rutile (TiO2), titanium-site hafnium by r²SCAN (remark: this charge state isn't settled) → distance from the Hf atom to its nearest neighbour, O (charge +2) 1.97 Å, displacement of the Hf atom from the lattice site (charge +2) 0.10 Å